DFT results

monoclinic cerium disulfide by r2SCAN => mean atoms-in-molecules (AIM) charge on Ce 1.88 e, mean atoms-in-molecules (AIM) charge on S -0.94 e
Ba2GdNbO6 (space group Fm-3m) by r2SCAN => mean atoms-in-molecules (AIM) charge on Ba 1.59 e, mean atoms-in-molecules (AIM) charge on Gd 2.11 e, mean atoms-in-molecules (AIM) charge on Nb 2.87 e, mean atoms-in-molecules (AIM) charge on O -1.36 e
YCe3Li4Se8 (space group R-3m, #166) by r2SCAN => mean atoms-in-molecules (AIM) charge on Li 0.91 e, mean atoms-in-molecules (AIM) charge on Ce 1.79 e, mean atoms-in-molecules (AIM) charge on Y 1.97 e, mean atoms-in-molecules (AIM) charge on Se -1.37 e
Y2CuAg3 (space group P4mm) by r2SCAN => mean atoms-in-molecules (AIM) charge on Y 1.64 e, mean atoms-in-molecules (AIM) charge on Cu -0.76 e, mean atoms-in-molecules (AIM) charge on Ag -0.84 e